Simulation summary

DFT-r2SCAN predicts that bismuth orthosilicate (space group I4̄3d) (remark: without LO-TO splitting) has a highest phonon wavenumber at q = 0 (without LO–TO splitting) of 984 cm^-1. r2SCAN+rVV10 gives Ge₃As₂Te₆ (space group R3̄m) (remark: has imaginary modes; without LO-TO splitting) a highest phonon wavenumber at q = 0 (without LO–TO splitting) of 191 cm^-1. r2SCAN+U predicts that manganous sulfite (space group P2₁/c) (remark: without LO-TO splitting) has a highest phonon wavenumber at q = 0 (without LO–TO splitting) of 971 cm^-1. PBEsol+U predicts that NaBa3IrO6 (space group R-3c) (remark: without LO-TO splitting) has a highest phonon wavenumber at q = 0 (without LO–TO splitting) of 619 cm^-1. DFT-r2SCAN gives Dy2Zn(SO4)2(TeO3)2 (space group P-1) (remark: without LO-TO splitting) a highest phonon wavenumber at q = 0 (without LO–TO splitting) of 1166 cm^-1. r2SCAN+U gives SrVF₆ (space group P1̄) (remark: without LO-TO splitting) a highest phonon wavenumber at q = 0 (without LO–TO splitting) of 631 cm^-1. r2SCAN+rVV10 gives Cu₂MgSiTe₃S (space group Cm) (remark: without LO-TO splitting) a highest phonon wavenumber at q = 0 (without LO–TO splitting) of 434 cm^-1. DFT-r2SCAN predicts that SrCuSn₂ (space group Cmcm) (remark: without LO-TO splitting) has a highest phonon wavenumber at q = 0 (without LO–TO splitting) of 203 cm^-1.